Al2BiLaO6 (Imm2), substitutional phosphorus impurity at the oxygen site (site 2 of 3), 2.78% P substitution by HSE06 => calculated widest gap near the Fermi level 1.527 eV, calculated gap between filled and empty levels 0.870 eV, net spin moment of the cell 1 μB, largest spin moment on one atom 0.223 μB
Sc2GaAl2N5 (R-3m), neutral Al-on-Ga antisite, 40-atom cell by PBEsol => calculated widest gap near the Fermi level 1.085 eV, calculated gap between filled and empty levels 1.085 eV
Ga7AlSb8 (Pmm2), neutral Al-on-Ga antisite (site 2 of 5), 32-atom cell by RS-DDH+SOC => calculated widest gap near the Fermi level 0.406 eV, calculated gap between filled and empty levels 0.406 eV
Sr4Ta2PN5 (P1), middle pair by HSE12s => calculated widest gap near the Fermi level 2.404 eV, calculated gap between filled and empty levels 2.404 eV
Cu3S3TaTe (R3m), neutral oxygen at an interstitial site, periodic cell with 32 atoms by HSEsol => calculated widest gap near the Fermi level 2.305 eV, calculated gap between filled and empty levels 2.305 eV
NaTlO (Pmmn) by r²SCANh => calculated widest gap near the Fermi level 1.410 eV, calculated gap between filled and empty levels 1.410 eV
MgLa3AlS7 (P63), P substituting for S (site 3 of 3), 1 in 14 by HSE06 => calculated widest gap near the Fermi level 1.381 eV, calculated gap between filled and empty levels 1.252 eV, net spin moment of the cell 1 μB, largest spin moment on one atom 0.420 μB
KLiPdCl6 (P312), neutral Cl interstitial, 27-atom cell by HSE06 => calculated widest gap near the Fermi level 1.591 eV, calculated gap between filled and empty levels 0.091 eV, net spin moment of the cell 1 μB, largest spin moment on one atom 0.288 μB